DFT results

r²SCAN gives a nearest-neighbor C<sub>i</sub>–N<sub>i</sub> pair in silicon-I (charge 0, Cs symmetry, local vibrational mode: the highest of 6, shared by the defect's N and C) a harmonic wavenumber of 1103 cm-1, a harmonic wavenumber (64-site cell, one k-point) of 1111 cm-1, a harmonic wavenumber (¹⁵N in place of ¹⁴N at the defect's N) of 1096 cm-1, a harmonic wavenumber (¹³C in place of ¹²C at the defect's C) of 1077 cm-1 and a harmonic wavenumber (³⁰Si in place of ²⁸Si at a Si 1.79 Å from the defect's C) of 1101 cm-1.
rev-vdW-DF2 gives the band of the O-H stretch of hydrogen-bonded OH bonded to Si (one mode per cell) at the reacting site after the step O-MoCl4* + H2O → O-MoCl3(OH)* + HCl (earlier: MoCl5 binds at O-H and loses Cl as HCl) on hydroxylated α-cristobalite SiO<sub>2</sub>(101) (single silanols, 4.9 OH/nm²) (1.6 nm² cell) (remark: such values missed their lab check in r2SCAN+rVV10; the product may have lower forms) a harmonic wavenumber of 3491 cm-1.